Simulation summary

crystal & symmetry & method & volume [Å³/atom] \\
\hline
Ca4SeSF4 & C2/m & SevenNet-0 (machine-learned potential) & 18.4 \\